DFT results

crystal  space group  theory  result
MgNiCuGa  F-43m  DFT (r2SCAN)  imaginary part of the interband dielectric function at 0.5 eV 29; imaginary part of the interband dielectric function at 0.75 eV 8.1; imaginary part of the interband dielectric function at 1 eV 4.2; imaginary part of the interband dielectric function at 1.25 eV 2.7; imaginary part of the interband dielectric function at 1.5 eV 4.2; imaginary part of the interband dielectric function at 2 eV 6.4
V2RuN  P6_3/mmc  DFT (r2SCAN)  imaginary part of the interband dielectric function at 0.5 eV 79; imaginary part of the interband dielectric function at 0.75 eV 61; imaginary part of the interband dielectric function at 1 eV 65; imaginary part of the interband dielectric function at 1.25 eV 53; imaginary part of the interband dielectric function at 1.5 eV 49; imaginary part of the interband dielectric function at 2 eV 42
VRu3Si2  P4/mmm  DFT (r2SCAN)  imaginary part of the interband dielectric function at 3 eV 25; imaginary part of the interband dielectric function at 5 eV 10
NaCl-type NdS  -  DFT (r2SCAN)  imaginary part of the interband dielectric function at 0.5 eV 3.8; imaginary part of the interband dielectric function at 0.75 eV 1.5; imaginary part of the interband dielectric function at 1 eV 0.96; imaginary part of the interband dielectric function at 1.25 eV 0.89; imaginary part of the interband dielectric function at 1.5 eV 0.79; imaginary part of the interband dielectric function at 2 eV 0.74